Within EAM (force field), NiCu7 intermetallic in Cmmm, no. 65 is found to have a K0 of 136 GPa.